DFT (r2SCAN) gives cubic LaH3 a cell volume per atom of 10.8 Å^3/atom.